Calculated properties

Calculations on the reaction O-H* + BBr3 → O-BBr2* + HBr (first ligand exchange) on hydroxylated monoclinic HfO2 (-111) with terminal and bridging OH densities of 2.3 and 2.3 nm⁻² respectively (1.31 nm² supercell) with RPBE//r²SCAN+rVV10 (remark: not checked against measurements) yield a ΔE from infinitely separated reactants to infinitely separated products of -0.36 eV and a final-state energy with the by-product desorbed, referenced to the isolated reactants (best site found) of -1.21 eV. With rev-vdW-DF2 on r²SCAN+rVV10 geometries, we obtain for the reaction Si-O + HBr → Si-Br + H-O of one molecule with one Si-O bond in amorphous silicon oxycarbide with 9% C and no H (modelled as Si42C10O64) (lowest found in a search over such bonds) (remark: the same calculation in r2SCAN+rVV10 missed its lab check on reaction energies; the glass is a bond-switching model) an energy of the product minus that of the free molecule plus the empty glass of -0.72 eV.